Simulation summary

Si/Ag(100) (single adatom); r²SCAN+rVV10; distance to the nearest Ag atom (at its lowest site): 2.47 Å; height above the clean surface's outermost atom (at its lowest site): 1.28 Å; Bader charge (at its lowest site): 0.27 e; magnitude of its Hirshfeld spin moment (at its lowest site): 0.00 μB